HSE06 run on Li2NbF6 (P-31m), (10-10) surface, 4.3 Å film finished: near-Fermi-level density of states (DOS, window half-width ≈ 0.2 eV) = 0.550 states/eV per atom